compound	system	method	remark	log10 of the rate constant of the forward reaction in s⁻¹ (250 °C)
a-HfO₂ with a surface OH coverage of 6.7 per nm²	reaction C6H5FN* + H* → FC6H4NH2 at a full inhibitor layer of FC6H4NH2 (bound by FC6H4NH2 + OH* → C6H5NF* + H2O; 3.3 per nm²), simulation cell cross-section 1.19 nm²	transition-state theory on HSE06-D3(BJ)//r2SCAN+rVV10	r2SCAN+rVV10 missed its lab check on layers' densities and losses; one patch of a glass that a learned potential made; with estimated vibrations	2.6